First-principles data

TiSi2O6 glass, reaction Si-O + H2O → Si-OH + H-O of one molecule with one Si-O bond, at one 1.66 Å bond of the attacked SiO4 unit, selected for low transition-state energy, the leaving O bridging 1 Si and 1 Ti at an angle of 142°
functional: PBE0-D3(BJ) on r2SCAN+rVV10 geometries
remark: the same calculation in r2SCAN+rVV10 missed its lab check on reaction energies; a learned potential made the glass; other bonds change too; the search is unsure in glasses with a metal; counted from a lower form of the glass
reaction energy ΔE referenced to the isolated molecule and the bare glass, negative if favorable: -0.59 eV

reaction MoCp2Cl2* + AlH2* → MoCp2Cl* + AlH2Cl* on Mo(110)
functional: harmonic transition-state theory on RPBE//rev-vdW-DF2
remark: an adsorbate's ring lies on the surface, and has nearly left its metal; the path may rise further; the barrier may be far too high, as the path may not begin at the reactant's lowest pose; only an estimate, as no saddle converged
300 °C reverse rate constant per site at unit coverages, log10(k/s⁻¹): -16.2

single NO molecule on freestanding single-layer 1H-MoS2 with a V_MoS6 vacancy complex (one Mo and all six neighbouring S removed), physisorbed
functional: rev-vdW-DF2 on r2SCAN+rVV10 geometries
remark: the molecule can also react with the sheet
M_tot (spin): 5 μ_B

the gas-phase ion-pair formation e⁻ + MgCp2(OH2) → MgCp(OH2)⁺ + Cp⁻ + e⁻
functional: r2SCAN-D4//ωB97X-D3(BJ)
remark: not checked against measurements
reaction threshold energy from thermochemistry at 0 K: 6.61 eV

wurtzite AlN (space group P63mc), S on N's site next to Sc on Al's site, charge 0, spin 1/2, about Cs symmetry, nucleus: Al with 4 N at 1.84 to 1.91 Å, 3.1 Å from the atom with the most spin, mean of 2 alike
functional: PBEsol on HSE06 geometries
site spin magnetisation (Voronoi-cell integration): 0.037 electrons

6-layer stack of BN in Ab Bc Ab Bc Ca Ab stacking, registry given bottom first, anions in caps
functional: DFT (LDA)
remark: not checked against measurements
E_VBM − E_vac (top side): -5.689 eV
conduction band minimum relative to the top vacuum level: -1.800 eV

SiH4* dissociation into SiH3* and H* on the Si-terminated (112) surface of tetragonal WSi2 with 14.5 preadsorbed O atoms per nm², cell cross-section 1.24 nm^2
functional: harmonic transition-state theory on optB88-vdW//rev-vdW-DF2
remark: the same calculation in rev-vdW-DF2 missed its lab check on clean surfaces' barriers; the surface itself rearranges; the layer rearranges into a lower form than its reference; the layer has a lower arrangement that the search missed; the barrier may be too high, as the path starts above the reactants' lowest state; the layer rearranges into a higher form than its reference, and a lower one may exist; may include a further rebuilding of the surface
300 °C reverse rate constant per site at unit coverages, log10(k/s⁻¹): -7.0

(101) surface of α-cristobalite SiO2 with 4.9 Q³ silanols/nm², band of the Mo-Cl stretch of Cl bonded to Mo (mixed with the skeletal bend at Mo bonded to Cl and three O; one mode per cell) at the reacting site after the step O-SiMe3* + MoO2Cl2 → O-MoO2Cl* + SiMe3Cl (earlier: SiMe3(NMe2) binds at O-H and loses NMe2 as HNMe2), supercell cross-section 1.6 nm²
functional: r2SCAN+rVV10
remark: such values missed their lab check in r2SCAN+rVV10; the product may have lower forms; less sure, as it couples to atoms that were held
harmonic wavenumber: 426 1/cm
harmonic wavenumber ν̃ of the deuterated analogue (D instead of H): 418 1/cm

Li-Si codoped zincblende GaN with 2.08% and 4.17% of the cations replaced, respectively, zero external stress, random alloy modelled by one Ga45Si2LiN48 SQS
functional: HSE06 on r2SCAN+rVV10 geometries
remark: not checked against measurements
valence-band-edge shift from the wurtzite phase, referenced to the anions: -0.05 eV
conduction band minimum relative to that of the wurtzite phase, anion-aligned: -0.19 eV

amorphous Ga-Zn oxide (Ga:Zn = 2:1), Ga atom (bonded to 4 O; 2.91 Å from the defect) at interstitial H (charge -1; as H on metal; nearest metals Zn at 1.6 Å, Ga at 1.8 Å, Ga at 2.9 Å, Zn at 3.1 Å and Zn at 3.2 Å)
functional: LAK on r2SCAN geometries
remark: such values missed their lab check; a learned potential made the glass; usually not the lowest form at this charge
⁷¹Ga C_Q: -21.0 MHz

bare rutile SnO2(110), etch step Br2(g) → Br (on 1 O) + Br (on 1 Sn) (Br2 breaking its Br-Br bond), 1.29 nm² cell
functional: r2SCAN+rVV10
remark: sensitive to the slab's thickness
ΔZPE for reactant adsorption: 0.02 eV
zero-point energy correction to the reaction energy relative to the separated reactants: 0.02 eV

wurtzite GaN (space group P63mc), Ca on Ga's site next to Fe on Ga's site, charge 0, spin 2, about Cs symmetry, nucleus: Ca with 4 N at 2.21 to 2.28 Å, part of the defect, 3.15 Å from the atom with the most spin
functional: hybrid DFT (HSE06)
eQV_zz/h for ⁴³Ca: -1.92 MHz
asymmetry parameter of the electric-field-gradient (EFG) tensor: 0.16
site spin magnetisation (Voronoi-cell integration): -0.005 electrons
local s-channel spin population (PAW-sphere projection): 0.001 electrons
p contribution to the site's PAW-sphere spin magnetisation: -0.003 electrons
atomic d spin population ρ_d (PAW sphere): -0.003 electrons

Al2Au (space group Fm-3m), neutral point defect V_Al, Δμ_i ≤ 0 and vacancy E_f ≥ 0 as the only bounds on the rich limits, no limits from other compounds
functional: RPBE on r2SCAN geometries
remark: not checked against measurements
Au-rich formation energy: 0.86 eV
Al-rich formation energy: 1.49 eV

single H-MoTe2 sheet on a polar single sheet of Ga2Te3 in the α-In2Se3 structure type, 2×2 on √3×√3 cells, rotated by 30°, the polar layer strained to fit, the polar layer's dipole away from H-MoTe2, which lies on its sixfold side
functional: r2SCAN+rVV10
remark: not checked against measurements
valence band offset (H-MoTe2's edge minus the polar layer's): 0.197 eV
valence band edge of H-MoTe2 relative to the vacuum below the polar layer: -4.297 eV
conduction band offset (H-MoTe2's edge minus the polar layer's): 1.030 eV
conduction band edge of H-MoTe2 relative to the vacuum below the polar layer: -3.094 eV

Ir(111) slab with a p(2×2) array of O adatoms in threefold fcc positions (¼ monolayer), Si atom (bonded to 3 H and N) of intact adsorbed SiH3(NMe2), surface coverage 0.98 nm⁻²
functional: PBEsol ΔSCF on r2SCAN+rVV10 geometries
remark: its lab check passed, but had no case like this; at best metastable, as a reacted form is lower
Si 2p3/2 core-level binding energy (CLBE, Fermi-level reference, aligned to one measured peak): 100.56 eV

cyclo[CH2CH2CHCHCH2CHCHCH]* → cyclo[CH2CH2CHCHCHCHCHCH]* + H* on the Al/Cu-terminated η2-CuAl(001) surface (axes b < c < a)
functional: harmonic transition-state theory on r2SCAN+rVV10//rev-vdW-DF2
remark: the same calculation in rev-vdW-DF2 missed its lab check on barriers
log₁₀ of the forward rate constant k_f (s⁻¹) at 200 °C: 5.9
log₁₀ of the forward rate constant k_f (s⁻¹) at 300 °C: 7.3
log₁₀ of the forward rate constant k_f (s⁻¹) at 400 °C: 8.2
300 °C reverse rate constant per site at unit coverages, log10(k/s⁻¹): 4.9